First-principles data

Q: What does HISS give for orthorhombic V$_{4}$FeMo$_{3}$ intermetallic [Fmmm]?
A: The calculated band gap is 0.00 eV.